Simulation summary

formula & symmetry & method & elastic stiffness constant C$_{44}$ [GPa] & Poisson's ratio (Voigt–Reuss–Hill average) & longitudinal wave velocity of the polycrystalline aggregate [km s⁻¹] & speed of sound (shear waves, polycrystal) [km s⁻¹] & elastic-constant Debye temperature T$_{D}$ [K] \\
\hline
B2 rhodium aluminide & Pm-3m, #221 & GGA-PBE & 109.7 & 0.294 & 6.324 & 3.415 & 475.7 \\